Simulation summary

double perovskite LiLa2TaO6, pressurized to 6 GPa
functional: GGA-PBEsol
remark: doubtful
m_h* (harmonic average over directions): 1.352 m₀

orthorhombic Sr2Mn4Si3Ge in Amm2, pressurized to 4 GPa
functional: GGA-PBEsol
DOS near E_F (about ±0.2 eV): 0.611 states/eV per atom
spin polarization around the Fermi energy: -30.31 %
maximum local spin moment: 1.940 μB

Y2AsBi in P4/mmm
functional: r²SCAN
heat of formation: -1.40 eV per atom

cubic YNiAu4 in F-43m
functional: HSE
average volume per atom: 18.9 Å3/atom

SrCu3O4 in P4/mmm
functional: MACE-MPA-0 (machine-learned potential)
single-crystal elastic constant C44: 12.00 GPa
Poisson's ratio (Voigt–Reuss–Hill average): 0.310

Pd5Bi in Cmme, +2.25% uniaxial strain along [100]
functional: r2SCAN+SOC
DOS near E_F (about ±0.4 eV): 0.696 states/eV per atom

orthorhombic KBa2BiO5 in Immm
functional: LAK
heat of formation: -2.07 eV per atom

Pd3InSn2 in P-6m2
functional: PET-OMat-S (machine-learned potential)
single-crystal elastic constant C44: 31.18 GPa
Poisson's ratio (Voigt–Reuss–Hill average): 0.332
longitudinal acoustic velocity (polycrystalline average): 4.088 km/s
polycrystalline shear wave velocity: 2.049 km/s
Debye temperature (elastic): 248.1 K

monoclinic La3B2C2N2 in C2/m, ε_biax = +1% in the (100) plane
functional: HSE
DOS near E_F (about ±0.2 eV): 0.178 states/eV per atom

rhombohedral KScBi2O6 in R3, 50% unlike-species pairs, R3 ordering
functional: r²SCAN
energy measured from that of the R3 ordering with an unlike-pair fraction of 100%: -9.036 meV/atom

trigonal BaZrPd2Sb2 in P-3m1
functional: vdW-DF-cx
DOS near E_F (about ±0.2 eV): 0.477 states/eV per atom

rhombohedral Rb2KAg3Sb2 in R-3m, ε_biax = +1% in the (10-10) plane
functional: GW (G₀W₀@r2SCAN)
calculated E_gap: 1.96 eV

tetragonal CaMnAl6 in P4/mmm
functional: PBEsol+SOC
calculated E_gap: 0.00 eV

tetragonal Pt4CuZn3 in I4/mmm, ε_biax = +3% in the (110) plane
functional: PET-OMat-S (machine-learned potential)
energy difference ΔE with respect to the unstrained lattice: 21.12 meV/atom
⟨σ_∥⟩ (tension positive): 7.575 GPa

tetragonal MoNiCuAl in P4mm, ε_biax = +2% in the (100) plane
functional: GGA-PBEsol
c: 7.016 angstrom
density: 7.898 g/cc
average distance from each atom to its closest neighbor: 2.538 angstrom
distance from aluminum to the closest atom in its first coordination shell: 2.469 angstrom
maximum first-shell Al–neighbour separation r_max: 2.762 angstrom
ε_zz (z normal to the (100) plane): -1.767 %

rhombohedral InSbSeTe2 in R3m, pressurized to 4 GPa
functional: r2SCAN+D3(BJ)
relative change in volume ΔV/V_0: -8.918 %

Mn2MoN in R-3m
functional: DFT-LDA
remark: not the ground state; doubtful: it includes the strain energy of another functional's geometry
heat of formation: -0.24 eV per atom

rhombohedral BaAgCl6 in R-3m
functional: PET-MAD-S 1.6 (machine-learned potential)
polycrystalline shear modulus in the Voigt-Reuss-Hill approximation: 12.87 GPa
isotropic Young's modulus in the Voigt–Reuss–Hill (VRH) scheme: 33.62 GPa
single-crystal elastic constant C11: 35.30 GPa
single-crystal elastic constant C12: 18.47 GPa
single-crystal elastic constant C13: 25.05 GPa
single-crystal elastic constant C33: 70.00 GPa

Mn4Co8SnPb3 in Pm-3m, -0.8% uniaxial strain along [001]
functional: r²SCAN
magnetic moment per atom: 1.34 Bohr magnetons per atom

Rb3ClBr2 in P-3m1
functional: GGA-PBEsol
single-crystal elastic constant C33: 20.52 GPa
single-crystal elastic constant C44: 11.60 GPa
Poisson's ratio (Voigt–Reuss–Hill average): 0.285
longitudinal acoustic velocity (polycrystalline average): 2.740 km/s
polycrystalline shear wave velocity: 1.503 km/s
Debye temperature (elastic): 148.0 K

monoclinic CsCr5Te8 in C2/m, pressurized to 0.5 GPa
functional: GGA-PBEsol
average volume per atom: 25.9 Å3/atom

Cs2LiNF6 in Fm-3m, at 6 GPa
functional: PET-OMat-S (machine-learned potential)
frequency of the lowest Γ-point optical mode (negative values denote imaginary frequencies): -315.1 cm^-1

rhombohedral Pt4Cu3 in R3
functional: PET-MAD-S 1.6 (machine-learned potential)
B_0: 194 GPa

In3GaP2As2 in C2
functional: GGA-PBEsol
energy relative to the Amm2 ordering: -0.665 meV/atom